DFT results

| Formula | Space group | Theory | Heat of formation [eV atom⁻¹] |
|---|---|---|---|
| NiAs-type ZrTe | P63/mmc | r2SCAN+rVV10 | -0.99 |
| HLi₂ | P3̄m1, #164 | rev-vdW-DF2 | -0.27 |
| LiNbO₆W | R3, #146 | HSE06 | -2.40 |
| IrSbS | Pca21 | r2SCAN+rVV10 | -0.60 |
| Cu₄Li₃Se₄ | C2/m, #12 | r2SCAN+rVV10 | -0.66 |
| AlIr₃La₂ | R3̄m, #166 | r²SCAN | -0.87 |
| B₄IrRe | P6̄m2, #187 | r²SCAN | -0.29 |
| ordered LiSn₀.₅Si₀.₅S₂ | I4̄2m, #121 | r2SCAN+rVV10 | -1.01 |
| Ba2PdH6 | C2/m | r2SCAN+rVV10 | -0.54 |
| FrO₆TaU | P2₁, #4 | r²SCAN | -3.08 |
| Mg₂O₁₂Re₂W | P2₁/c, #14 | r²SCAN | -2.23 |
| C₃Ca₂Li₂O₉ | R32, #155 | r²SCAN | -2.24 |
| BaITe | C2/m, #12 | r²SCAN | -1.77 |
| Ba6SnN2Te | P-6m2 | r2SCAN+rVV10 | -1.08 |
| P₂S₃Zn | P1̄, #2 | r2SCAN+rVV10 | -0.42 |
| FrLaO₂ | P6₃/mmc, #194 | HSE06 | -2.54 |
| I₃RbSc | P6₃/mmc, #194 | r2SCAN+rVV10 | -1.46 |
| Ac₂O₄TeTh | P4/mmm, #123 | r²SCAN | -3.59 |
| sodium beta-alumina | P6₃/mmc, #194 | HSE06 | -3.08 |
| YZn₁₂ | I4/mmm, #139 | r²SCAN | -0.21 |
| HO₇P₂Tl₅ | P1, #1 | r2SCAN+rVV10 | -1.53 |
| CsLaW2O8 | P-3m1 | r²SCAN | -2.71 |
| AlBeF₆Na | P3̄1c, #163 | r²SCAN | -3.50 |
| FO₃Ti₂ | Amm2, #38 | r2SCAN+rVV10 | -3.40 |